{"formula": "Ca₃Se₂S", "sg": "P-3m1, trigonal", "xc": "r2SCAN+rVV10", "E_above_hull [meV/atom]": 6, "atomisation energy per atom [eV atom⁻¹]": 4.90, "crystal density [g/cc]": 3.47}
{"formula": "YSc₃Rh₂ intermetallic", "sg": "Pmc2₁, orthorhombic", "xc": "DFT-r2SCAN", "R(450 nm) [%]": 47, "R(550 nm) [%]": 45, "R(633 nm) [%]": 51, "R(650 nm) [%]": 52}
{"formula": "Ta₃Ga intermetallic", "sg": "Cmcm, orthorhombic", "xc": "DFT-r2SCAN", "small-sphere absorption in water over the 400–700 nm range [μm²/μm³]": 12, "small-sphere absorption in water over the 700–1350 nm range [μm²/μm³]": 3.7}
{"formula": "Os₂AsP₃", "sg": "Pm, monoclinic", "xc": "DFT-r2SCAN", "CBM effective mass [m_0]": 0.77}
{"formula": "C3H12N12O3", "sg": "P-1", "xc": "r2SCAN+rVV10 shifted to the HSE06 gap", "direct-transition absorption onset at α = 1 × 10⁴ cm⁻¹ [eV]": 4.58, "theoretical absorption threshold measured from the band-gap energy [eV]": 0.07, "direct-transition absorption onset at α = 10 × 10⁴ cm⁻¹ [eV]": 4.62, "α_dir(589 nm) [per μm]": 0.00, "ideal solar cell efficiency for a 0.5 μm thick absorber with direct absorption only [%]": 0.0}
{"formula": "magnesium iridium indium silicide (Mg₄Ir₂InSi)", "sg": "P-6m2, hexagonal", "xc": "DFT-r2SCAN", "plasma frequency [eV]": 4.81, "root mean square (RMS) electron velocity on the Fermi surface [×10⁵ m/s]": 5.07, "ρ·λ [×10⁻¹⁶ Ω m²]": 12.9, "plasma frequency along the direction where it is lowest [eV]": 2.86, "largest principal value of ωp [eV]": 5.53, "ρ × λ (best axis) [×10⁻¹⁶ Ω m²]": 10.8}
{"formula": "TiWTc intermetallic", "sg": "Cmcm, orthorhombic", "xc": "DFT-r2SCAN", "plasma frequency [eV]": 5.60, "root mean square (RMS) electron velocity on the Fermi surface [×10⁵ m/s]": 6.59, "ρ·λ [×10⁻¹⁶ Ω m²]": 10.9, "plasma frequency along the direction where it is lowest [eV]": 4.12, "largest principal value of ωp [eV]": 6.51, "ρ × λ (best axis) [×10⁻¹⁶ Ω m²]": 8.06}
{"formula": "C₂₄H₂₂Cu₂I₂N₄", "sg": "P-1, triclinic", "xc": "r2SCAN+rVV10", "hole eff. mass (8° from [01−1]) [m_0]": 8.4, "hole eff. mass (14° from [111]) [m_0]": 30}
{"formula": "MgNiP₂O₇", "sg": "C2, monoclinic", "xc": "DFT-HSE06", "largest unsigned sphere-projected magnetic moment among nickel sites [μ_B]": 1.75}
{"formula": "Al₇C₃N₃", "sg": "P6₃mc, hexagonal", "xc": "DFT-r2SCAN", "occupation n_3p per Al atom": 1.1, "DOS-weighted average of E − EF over occupied Al 3p states [eV]": -5.76, "occupation n_2p per C atom": 3.9, "DOS-weighted average of E − EF over occupied C 2p states [eV]": -3.64, "occupation n_2p per N atom": 4.5, "DOS-weighted average of E − EF over occupied N 2p states [eV]": -5.19}
{"formula": "La₂ScAu₄Al₃ intermetallic", "sg": "P-4m2, tetragonal", "xc": "DFT-r2SCAN", "average partial charge on lanthanum by Bader partitioning [e]": 1.56, "average partial charge on scandium by Bader partitioning [e]": 1.52, "average partial charge on gold by Bader partitioning [e]": -2.25, "average partial charge on aluminum by Bader partitioning [e]": 1.46}
{"formula": "Ba3AgPdO6", "sg": "R-3c", "xc": "DFT-r2SCAN", "logarithmic volume derivative of the magnetic moment": 0.16, "bulk modulus (K) [GPa]": 101}
{"formula": "Sc₁₃Ga₂ intermetallic", "sg": "P-1, triclinic", "xc": "DFT-r2SCAN", "mean Sc Bader volume [Å3]": 20.7, "mean Ga Bader volume [Å3]": 36.1}
{"formula": "Pd2Pt3Ag", "sg": "P-3m1", "xc": "DFT-r2SCAN", "absorptive part ε2 of the interband dielectric function averaged from 800 to 2500 nm": 53}
{"formula": "La₈Co₃Ag₂ intermetallic", "sg": "P2/m, monoclinic", "xc": "DFT-r2SCAN", "atomic volume [A^3/atom]": 29.9}
{"formula": "silver vanadium sulfide (AgV₄S₈)", "sg": "C2/m, monoclinic", "xc": "DFT-r2SCAN", "worst-axis ρ0λ [×10⁻¹⁶ Ω m²]": 267}
{"formula": "Cs2(O2)F6", "sg": "P1", "xc": "DFT-r2SCAN", "NN O–O separation [angstrom]": 1.16, "NN F–F separation [angstrom]": 1.65, "NN O–F separation [angstrom]": 1.70, "NN Cs–F separation [angstrom]": 2.95}
{"formula": "CaY₅ intermetallic", "sg": "P-62m, hexagonal", "xc": "DFT-r2SCAN", "occupation n_4d per Y atom": 2.1, "DOS-weighted average of E − EF over occupied Y 4d states [eV]": -0.98}
{"formula": "SrAsO₃", "sg": "Cm, monoclinic", "xc": "DFT-r2SCAN", "mean Sr Bader volume [Å3]": 18.1, "mean As Bader volume [Å3]": 13.6, "mean O Bader volume [Å3]": 16.7}
{"formula": "manganese nickel germanide (MnNi₁₂Ge₃)", "sg": "P4/mmm, tetragonal", "xc": "r2SCAN with spin–orbit coupling", "total spin magnetisation (μ₀M_spin) [T]": 0.48}
{"formula": "SrCu2Zn10", "sg": "Fmmm", "xc": "DFT-r2SCAN", "small-sphere absorption in water over the 400–700 nm range [μm²/μm³]": 12, "small-sphere absorption in water over the 700–1350 nm range [μm²/μm³]": 2.9}
{"formula": "potassium molybdenum chloride (K₂MoCl₆)", "sg": "C2/m, monoclinic", "xc": "r2SCAN+U+rVV10", "energy offset ΔE to the next same-spin valence band [eV]": 0.12}
{"formula": "NaLi₂BO₃", "sg": "P2₁/c, monoclinic", "xc": "DFT-r2SCAN", "bulk modulus [GPa]": 69}
{"formula": "RbS₂IO₈", "sg": "C2/m, monoclinic", "xc": "DFT-r2SCAN", "stiffness matrix element C46 [GPa]": -5.4}